First-principles data

compound  space group  case  functional  remark  result
rhombohedral Ge5 Si3  R3m, No. 160  +1.2% uniaxial strain along [11-20]  r2SCAN  without LO-TO splitting  highest optical phonon frequency at Γ 408 cm^-1
monoclinic Ge2 Hf1 Ti1  P2/m, No. 10  -  r2SCAN+SOC  -  ΔEf -0.48 eV per atom
monoclinic Bi1 La1 Rb2 Te4  P2/m, No. 10  -  CAM-B3LYP  -  calculated band-gap energy 4.35 eV
monoclinic Br4 Cl2 Cs1 Rb5  C2/m, No. 12  -  r2SCAN+D3(BJ)  -  average volume per atom 39.8 Å³/atom